First-principles data

Palladium at the nickel position in Rh2PtNi in No. 123 (substituted fraction x = 1/8) was studied in r2SCAN, where its density of states N(E) averaged over approximately EF ± 0.4 eV equals 1.155 states/eV per atom, its degree of spin polarisation around EF equals -31.36 %, its total spin moment ms of the cell equals 17.64 μ_B and its maximum site-projected spin moment equals 1.053 μ_B.

Within HSE06, NbCo4Al5 in P4/mmm is found to have a density of states N(E) averaged over approximately EF ± 0.4 eV of 0.291 states/eV per atom.